Simulation summary

| crystal | symmetry | system | method | remark | result |
|---|---|---|---|---|---|
| Pb2TiMnO6 | P4/mmm | - | RPBE | - | density of electronic states g(E) within roughly 0.2 eV on either side of the Fermi level 0.192 states/eV per atom; spin polarisation near the Fermi level 88.19 %; highest spin magnetic moment among all atomic sites 2.872 μB |
| NiCo<sub>4</sub>Rh | P3m1, trigonal | uniaxial strain ε = +1.5% along [1-100] | BLYP | - | density of electronic states g(E) within roughly 0.2 eV on either side of the Fermi level 1.230 states/eV per atom; spin polarisation near the Fermi level -49.13 %; highest spin magnetic moment among all atomic sites 1.705 μB |
| Ga<sub>5</sub>NiLu<sub>3</sub> | P-62m, hexagonal | uniaxial strain ε = +1% along [0001] | DFT (LDA) | - | density of electronic states g(E) within roughly 0.2 eV on either side of the Fermi level 0.275 states/eV per atom |
| elemental selenium | Pmma, orthorhombic | (100)-plane biaxial strain: +2.4%, cell clamped out of plane | DFT-PBEsol | - | density of electronic states g(E) within roughly 0.2 eV on either side of the Fermi level 0.512 states/eV per atom; strain-induced change in total energy 10.53 meV per atom; average in-plane stress (σ<sub>xx</sub> + σ<sub>yy</sub>)/2 (tensile > 0) 3.418 GPa |
| Pt4Pd2GeSi2 | Immm | +3% uniaxial strain along [010] | DFT-PBEsol | - | density of electronic states g(E) within roughly 0.2 eV on either side of the Fermi level 0.322 states/eV per atom; strain-induced change in total energy 5.549 meV per atom; uniaxial normal stress (compression negative) 3.762 GPa |
| Bi<sub>4</sub>AuSn<sub>4</sub>Cu | C2, monoclinic | - | PBE+D3(BJ) | - | density of electronic states g(E) within roughly 0.2 eV on either side of the Fermi level 0.509 states/eV per atom |
| MnMoN | I-4m2, tetragonal | - | DFT-r2SCAN | doubtful | density of electronic states g(E) within roughly 0.2 eV on either side of the Fermi level 0.418 states/eV per atom; spin polarisation near the Fermi level 19.31 %; highest spin magnetic moment among all atomic sites 3.127 μB |
| AsAlNSb | P3m1 | - | r2SCAN+SOC | doubtful | density of electronic states g(E) within roughly 0.2 eV on either side of the Fermi level 0.060 states/eV per atom |